{"compound": "NbNiAs2", "space_group": "Pnma", "method": "r²SCAN", "imaginary part of the interband dielectric function at 3 eV": 16, "imaginary part of the interband dielectric function at 5 eV": 14}